Simulation summary

β-gallium oxide in #12, (Li_{i} + C_{O}) complex, charge +1, on the O site with 3 Ga at 1.84 to 1.94 Å, atom: Li with 3 O at 1.75 to 1.87 Å and 4 Ga at 2.42 to 2.56 Å, part of the defect by r²SCAN ΔSCF (remark: such values missed their lab check, which had only other elements) => Li 1s core-level binding energy shift relative to substitutional Li on the Ga site in charge state -2 2.29 eV, initial-state contribution to the Li 1s core-level shift relative to substitutional Li on the Ga site in charge state -2 2.76 eV, core-hole screening contribution to the Li 1s binding-energy shift with respect to substitutional Li_Ga with charge -2 -0.47 eV
germanium, (Li_{i} + Si_{Ge}) complex, at the measured lattice, charge +1, atom: Li with 9 Ge at 2.53 to 2.85 Å and 1 Si at 2.86 Å, part of the defect by HSE06 ΔSCF on r²SCAN geometries (remark: such values missed their lab check, which had only other elements; one k-point can split like atoms by about 0.3 eV) => Li 1s BE shift referenced to the Li_i defect with charge +1 -0.01 eV
aluminum nitride, (S_{N} + Li_{Al}) complex, charge -1, atom: Li with 3 N at 1.96 to 1.98 Å and 1 S at 2.18 Å, part of the defect by HSE06 ΔSCF on r²SCAN geometries (remark: such values missed their lab check, which had only other elements) => Li 1s core-level binding energy shift relative to substitutional Li on the Al site in charge state -2 0.49 eV